{"compound": "Co4Cu", "space_group": "Immm", "system": "(001) surface, 18.2 Å film", "method": "LDA", "γ_surf [J/m2]": 3.2}